{"compound": "tetragonal LaTlO", "space_group": "P4/nmm, no. 129", "method": "DFT-r2SCAN", "electric field gradient Vzz at Tl [×10²¹ V/m²]": -25.2, "EFG asymmetry parameter η at the Tl site": 0.00, "electric field gradient Vzz at La [×10²¹ V/m²]": 2.11, "EFG asymmetry parameter η at the La site": 0.00, "absolute value of the nuclear quadrupole coupling constant of lanthanum [MHz]": 10.5, "max. NQR freq. (La) [MHz]": 2.25}
{"compound": "rhombohedral ZnPdRh2Sc4", "space_group": "R-3m, no. 166", "method": "DFT-r2SCAN", "small-sphere absorption in water over the 400–700 nm range [μm²/μm³]": 23, "small-sphere absorption in water over the 700–1350 nm range [μm²/μm³]": 7.7}
{"compound": "Na3Tl3PbCl8", "space_group": "R-3m", "method": "r2SCAN+rVV10", "electric field gradient Vzz at Na [×10²¹ V/m²]": -0.145, "EFG asymmetry parameter η at the Na site": 0.35, "absolute value of the nuclear quadrupole coupling constant of sodium [MHz]": 0.366, "max. NQR freq. (Na) [MHz]": 0.186, "electric field gradient Vzz at Tl [×10²¹ V/m²]": -6.29, "EFG asymmetry parameter η at the Tl site": 0.13}
{"compound": "rhombohedral AlTl2RbF6", "space_group": "R-3m, no. 166", "method": "DFT-r2SCAN", "nearest-neighbour Al–F distance [Å]": 1.82, "nearest-neighbour Tl–F distance [Å]": 2.76, "nearest-neighbour Rb–F distance [Å]": 2.77}